Formula & Case & Method & Shortest Pb–As distance around Pb (×4) [angstrom] & Force constant k of the Pb–As stretch (4 nearest As atoms) [eV/Å²] \\
\hline
ZB GaAs & Pb on the Ga site, q = +1 & r²SCAN & 2.67 & 6.4 \\